Calculated properties

Sc4TeS2 in R-3m; DFT (r2SCAN); E$_{form}$ -1.5 eV/atom
orthorhombic Ca$_3$In$_2$Ge$_3$ in No. 62, (001)-oriented surface; DFT (r2SCAN); surface energy σ 0.7 J/m²
cubic strontium aluminum niobate in No. 225; G0W0 with the Bethe-Salpeter equation (from r2SCAN); computed optical bandgap at the G0W0/BSE level 4.28 eV; lowest G₀W₀-BSE excitation energy at Q = 0 4.28 eV; computed E$_b$ of the optical-gap exciton 0.84 eV
monoclinic Tl$_2$MgCl$_8$ in No. 12; r2SCAN+rVV10; magnetic moment 0.0 Bohr magnetons per atom